When Zr replacing Zn ($\mathrm{Zr_{Zn}}$) in cubic ordered ZnSe$_{0.25}$S$_{0.75}$ (No. 215) (an ordered alloy, with the pure elements as reservoirs) is calculated with r²SCAN with HSE06 band edges (remark: not checked against measurements), the formation energy with Fermi level in mid gap is -0.07 eV and the most stable charge with Fermi level in mid gap is 2 e.